Computed values

gaseous P2, name: diphosphorus; ωB97M-V without VV10//ωB97X-D3(BJ); total dipole moment 0.00 D; average static electronic dipole polarizability 7.43 Å^3
TiN(111) with a mixed O/OH termination (O:OH = 2:1) filling all sites of the next N layer, O atom (bonded to 3 Ti of the surface) of adsorbed atomic O, 1.08 nm⁻² coverage; PBEsol ΔSCF on r²SCAN+rVV10 geometries (remark: not checked against measurements; an idealized termination; a bond of the surface opens); O 1s chemical shift from oxygen bonded to 2 H in the free H<sub>2</sub>O molecule, vacuum-referenced by adding the adsorbate-free surface's work function -5.59 eV
hexagonal Nb<sub>5</sub>Ga<sub>4</sub> (No. 193), at the r2SCAN equilibrium geometry; LAK + Boltzmann transport with a constant mean free path (remark: not checked against measurements); three-axis average of the transverse orbital MR at a field-mean free path product of 100 T nm 4.5 %; three-axis average of the transverse orbital MR at a field-mean free path product of 1000 T nm 75 %; orbital LMR at B × MFP = 100 T nm (mean of three axes) 2.3 %; orbital LMR at B × MFP = 1000 T nm (mean of three axes) 26 %
polar orthorhombic (Pca21) HfO2 with Gd on 12.5% of the cation sites and Nb on 12.5% of the cation sites, stress-free, one quasi-random Hf24Gd4Nb4O64 cell, single domain, axis 1 the long one and 3 along the polarization as counted from fluorite; LDA (remark: not checked against measurements); elastic stiffness coefficient c11 (Voigt notation) 383 GPa; elastic stiffness coefficient c22 (Voigt notation) 391 GPa; elastic stiffness coefficient c33 (Voigt notation) 360 GPa; elastic stiffness coefficient c23 (Voigt notation) 133 GPa; elastic stiffness coefficient c13 (Voigt notation) 122 GPa; elastic stiffness coefficient c12 (Voigt notation) 159 GPa
cubic aluminum (No. 225), migration of the fluorine interstitial; PBEsol on rescaled r²SCAN geometries (remark: not checked against measurements); migration energy for three-dimensional diffusion excluding zero-point energy 0.52 eV; activation energy for three-dimensional migration including r2SCAN zero-point energy 0.52 eV
aqueous [Ga(NH3)4(H2O)2]³⁺, octahedral, singlet; B3LYP-D4/C-PCM with 12 explicit outer waters; d<sub>av</sub>(Ga–N<sub>ammine</sub>) 2.064 angstrom; ⟨r(Ga–OH2)⟩ 2.083 angstrom; number of solute–outer water hydrogen bonds with the solute as donor 9; total number of HBs accepted from the outer solvating waters 1
a Ge dangling bond (backed by three O) with added F near the interface of nitrided GeO2 on Ge(001), 5.1 Å into the amorphous GeO2 from interface 1; HSE06 (remark: one site in one model; the defect moves or rebonds away from this site; the site was built around H, so may be tight; a lower structure may be missing; not checked against measurements); ΔE<sub>pass</sub> (molecular F<sub>2</sub> reference, E<sub>F</sub> at Ge midgap, negative if exothermic) -4.44 eV; passivation energy with HF, releasing 1/2 H<sub>2</sub> (negative if exothermic, Fermi level at Ge midgap) -1.54 eV
α-aluminum oxide (No. 167), Co<sub>i</sub> center, total magnetic moment 0 μB for q = +3 and 1 μB for q = +2, metastable configuration at q = +2; HISS (remark: such values missed their lab check); PL FWHM (0 K, electron capture, initial charge +3) 0.88 eV
aqueous cleavage of the Zn-O bond of Zn(OH)(H2O)2-OZn(OH)(H2O)2 (a cluster model of an oxide of In, Ga, Zn or Sn, such as IGZO or ITO) by HO2⁻ (keeping its O-O bond), microsolvated by 3 extra waters, 1 mol/L etchant, metal binds the entering ligand first; ωB97M-V/SMD//B3LYP-D4 (remark: this method missed its lab check; includes the metal's uptake of water; the metal may hold too few waters; forms with a further bridge, which can be much lower, were left out); ΔE<sub>el</sub>(separated reactants → reactant complex) -111.9 kJ mol⁻¹; electronic energy of TS1 (Zn–O bond formation and H transfer) relative to the separated reactants -78.5 kJ mol⁻¹; E<sub>el</sub>(intermediate) − E<sub>el</sub>(separated reactants) with the bond intact and a new non-H2O ligand on the metal -106.5 kJ mol⁻¹; electronic energy of TS2 (Zn-O bond cleavage) relative to the separated reactants -74.9 kJ mol⁻¹; ΔE<sub>el</sub>(separated reactants → product complex) -89.6 kJ mol⁻¹
non-crystalline HfO<sub>2</sub> layer over a non-crystalline SiO<sub>2</sub> underlayer, Si atom (bonded to 1 H at 1.59 Å and 4 O at 1.64 to 1.81 Å; bonded to the added H; 2.4 Å into the amorphous SiO2 from the interface) at interstitial H (charge -1; 0.9 Å into the amorphous SiO2 from the interface) in a stack; HSE06 ΔSCF (remark: atoms' shifts narrowly missed their lab check; one small model of the interface; the frozen core made Si's shifts 12% too large in test molecules; not converged with the cell's size); Si 2p BE shift vs. the same atom without the defect -0.33 eV
Si:Bi (Fd-3m, 3.12 at.% substitutional, N_Bi = 1.5×10²¹ cm⁻³), periodic neutral impurities, r2SCAN lattice of the undoped host, spin-orbit coupling neglected; HSE06 on r²SCAN geometries (remark: not checked against measurements); electron–dopant scattering potential (rms matrix element × cell volume) for states 1.15 Å⁻¹ apart and 0.13 eV from the band edge 62 eV Å³
C in place of one W atom 3.1 Å below the Si-terminated tetragonal WSi2(112) surface, C relaxes off the site; rev-vdW-DF2 (remark: this method missed its lab check on pure metals; a host atom moved far off its site; metastable, as a structure with a displaced host atom lies lower); substitution energy E<sub>subst</sub> with CH<sub>4</sub> gas minus 2 H<sub>2</sub> as the C source and solid W as the W sink 5.30 eV
amorphous InGaZnO<sub>4</sub> generated with a cooling rate of 270 K/ps, O atom (of a hydroxyl; neighbours Zn at 1.98 Å (which has 4 O), Zn at 1.99 Å (5 O), In at 2.13 Å (5 O); H at 1.030 Å; 1.03 Å from the defect) at interstitial H (charge +1; as a hydroxyl; nearest metals Zn at 2.4 Å, Zn at 2.5 Å, Zn at 2.6 Å, Ga at 2.6 Å and In at 2.6 Å); r²SCAN ΔSCF (remark: a learned potential made the glass; without the cell's charged background, about 0.2 eV higher per unit of positive charge); O 1s XPS binding energy shift vs. the mean over O atoms in the defect-free film 0.93 eV
gas-phase reaction [BaEt2]2 → 2 BaEt2; a collision-limit estimate on r²SCAN-D4//PBE0-D3(BJ) (remark: not checked against measurements); common logarithm of an upper bound on the high-pressure-limit rate constant in s⁻¹ at 200 °C -1.6; common logarithm of an upper bound on the high-pressure-limit rate constant in s⁻¹ at 300 °C 2.1; common logarithm of an upper bound on the high-pressure-limit rate constant in s⁻¹ at 400 °C 4.7
reaction CH<sub>3</sub>C(CH<sub>2</sub>)C(CH<sub>2</sub>)(CH<sub>3</sub>)O* + O* → CH<sub>3</sub>C(CH<sub>2</sub>)(O)C(CH<sub>2</sub>)CH<sub>2</sub>* + OH* on the Ru(10-11) surface; harmonic transition-state theory on r²SCAN+rVV10//rev-vdW-DF2 (remark: the same calculation in rev-vdW-DF2 missed its lab check on barriers); common logarithm of the rate constant of the forward reaction in s⁻¹ per site, at 200 °C and unit coverages -0.9; common logarithm of the rate constant of the forward reaction in s⁻¹ per site, at 300 °C and unit coverages 1.6; common logarithm of the rate constant of the forward reaction in s⁻¹ per site, at 400 °C and unit coverages 3.3; base-10 logarithm of the per-site reverse rate constant in s⁻¹ at 300 °C and unit coverages 1.3
hexagonal niobium disilicide (No. 180), random vacancies on the Si sublattice, defect-to-lattice-site ratio 3.2:100, corresponding to 5% of the silicon positions; LDA on PBEsol geometries; N(E<sub>F</sub>) 0.36 states/(eV atom)
aqueous conversion of [Ca(HPO4)(H2O)7] (dodecahedral, singlet, ligand bound by 1 phosphoryl O, protonated at phosphoryl O) to [Ca(HPO4)(H2O)6] (pentagonal bipyramidal, singlet, ligand bound by 1 phosphoryl O, protonated at phosphoryl O), balanced by liquid water; ligand, in any protonation state: phosphate; ωB97M-V/SMD//B3LYP-D4 with no outer waters (remark: not checked against measurements); standard Gibbs energy change at 25 °C -5.0 kJ mol⁻¹
oxidation of the Ge–H bond in the SiGe cluster model Ge(SiH<sub>3</sub>)<sub>2</sub>F–H by H<sub>2</sub>O<sub>2</sub> in aqueous solution, 3 further explicit waters, etchant at 1 mol/L, a second alternative to the lowest path found, multistep oxidation; LC-ωPBE-D3(BJ)/SMD//B3LYP-D4 (remark: this method missed its lab check; rough, as a constrained structure stands in for a saddle; a closed shell was kept, though an open one is lower; ωB97M-V's barriers for Ge and SiGe are far above those from measured etch rates); maximum Gibbs energy rise from the reactants or any minimum to a later transition state at 25 °C 196.2 kJ mol⁻¹
surface reaction cyclo[C(CH<sub>2</sub>CH<sub>3</sub>)(SiI)CHCHCHCH](ads) → EtCp(ads) + SiI(ads) on Ni-terminated δ-Ni<sub>2</sub>Si(100) (b < a < c setting); RPBE//rev-vdW-DF2 (remark: only an estimate, as no saddle converged); activation energy from the adsorbed reactant 0.63 eV
orthorhombic lutetium monosilicide (No. 63), substitutional N (N_Si) in the off-centre configuration; r2SCAN (remark: not checked against measurements); formation energy above that of the most favorable N site, at the Lu-rich extreme where the formation energy of a native defect falls to zero 0.00 eV; formation energy above that of the most favorable N site, at the Si-rich extreme where the formation energy of a native defect falls to zero 2.67 eV; relative formation energy of N (most stable site = 0) at chemical potentials midway between the two limits 0.89 eV
bulk SnO2 (P42/mnm), etch reaction SnO2(s) + 4 CH3COOH(g) → Sn(CH3COO)4(g) + 2 H2O(g); RPBE//r²SCAN+rVV10 (remark: only r2SCAN+rVV10 has a lab check's verdict); energy change of the overall reaction per etched atom -0.13 eV
amorphous In-Ga-Zn oxide (In:Ga:Zn = 2:2:1), O atom (bonded to 1 In, 1 Ga and 1 Zn; 3.72 Å from the defect) at interstitial H (charge -1; as a hydroxyl; nearest metals Zn at 2.6 Å, In at 2.7 Å, In at 2.8 Å, In at 3.0 Å and Ga at 3.2 Å); r2SCAN (remark: such values missed their lab check; a learned potential made the glass; metals trap two of the electrons, and in HSE06 such forms are almost never as stable as charge +1; includes a lasting rearrangement of the glass; the sign means little, as η is near 1); ¹⁷O quadrupole coupling C_Q (eQV_zz/h) 5.29 MHz; asymmetry parameter of the nuclear quadrupole interaction 0.90
substitutional As at the Co site 0.9 Å below the Co/Si-terminated CoSi(100) surface, arsenic relaxes away from the ideal site; BEEF-vdW on rescaled rev-vdW-DF2 geometries (remark: the same calculation in rev-vdW-DF2 missed its lab check on pure metals; the clean slab may be magnetic); energy to replace one cobalt atom with arsenic, referred to gaseous AsH<sub>3</sub> less 3/2 H<sub>2</sub> and to ferromagnetic solid cobalt -0.26 eV
β-gallium(III) oxide, As<sub>O</sub> center, O site type: 4 × Ga at mean 2.01 Å, spin polarization 0 μB at q = +3 and 1 μB at q = +2, metastable minimum used for q = +2; r2SCAN (remark: it has rearranged away from the named sites; one charge is never the lowest (negative U); this method missed its lab check); transition level ε(+3/+2) measured from the VBM 2.50 eV; transition level ε(+3/+2) measured down from the CBM 0.53 eV
β-Si3N4(0001) with 6.0 NH2 and 6.0 NH per nm², band of the Si-N stretch of NH2 bonded to Si (mixed with the motion of the slab's own bonds; 4 modes per cell) at the reacting site before the step N-H* + MoF6 → N-MoF5* + HF, 1.5 nm² cell; PBEsol (remark: not checked against measurements); absolute IR intensity A per cell (E-field perpendicular to the surface) 6.4 km/mol
amorphous mixed oxide of indium, gallium and zinc in the atomic proportions 1:1:4, O atom (bonded to 1 In, 1 Ga and 2 Zn; 2.85 Å from the defect) at interstitial H (charge +1; as a hydroxyl; nearest metals Zn at 2.3 Å, Ga at 2.4 Å, Ga at 2.7 Å, Zn at 2.8 Å and Zn at 3.2 Å); HSE06 on r²SCAN geometries (remark: such values missed their lab check; a learned potential made the glass; includes a lasting rearrangement of the glass); ¹⁷O quadrupole coupling C_Q (eQV_zz/h) -2.48 MHz
CCCHO adsorbed on Rh(211); rev-vdW-DF2; q<sub>ads</sub> (Bader) -0.71 e; work function shift on adsorption at 1 adsorbate per 1.07 nm² -0.21 eV; highest-frequency harmonic mode of the adsorbate 2944 cm⁻¹
hexagonal YNiP (No. 194), at the r2SCAN equilibrium geometry; PBEsol; average Fermi velocity 4.21 ×10⁵ m/s
zinc-blende SiGe, V<sub>Si</sub> center, chemically ordered alloy, total spin moment of 2 μ_B in the -2 charge state and 1 μ_B in the -3 charge state; HISS (remark: the spin is unsure; one charge would lose its carrier to a band); mass-weighted displacement ΔQ between charge states -2 and -3 3.54 amu^½ Å; maximum atomic displacement between charge states -2 and -3 0.22 angstrom
monoclinic HfO2 (P21/c), interstitial Ir, net spin 1 μB at charge 0 and 0 μB at charge -1, in a metastable form at charge -1; DD-r²SCAN (remark: one charge is never the lowest (negative U); the host also self-traps holes; such values missed their lab check); emission linewidth at 0 K for hole capture by the -1 charge state 0.51 eV
InAs:Se (F-43m, N_Se = 6.6×10²⁰ cm⁻³, 3.7% of As sites), neutral dopants in a periodic supercell, lattice constants fixed at the undoped r2SCAN+rVV10 values, without SOC; TASK on r²SCAN geometries (remark: not checked against measurements); electron Fermi energy (E<sub>F</sub> − E<sub>c</sub>) from the unperturbed host band structure at the same carrier concentration 1.285 eV; rigid-band density of states at the Fermi level of the undoped host at the same electron concentration 3.5e+21 per eV per cm³
low quartz (silicon dioxide), H<sub>i</sub>–F<sub>i</sub> pair, total magnetic moment 1 μB for q = +1 and 0 μB for q = 0, metastable configuration at q = 0; HISS (remark: from an extrapolated curve; such barriers missed their lab check, and real ones can be far lower); classical hole capture barrier at charge 0 from the configuration coordinate diagram 0.09 eV; Marcus hole-capture barrier, q = 0 0.10 eV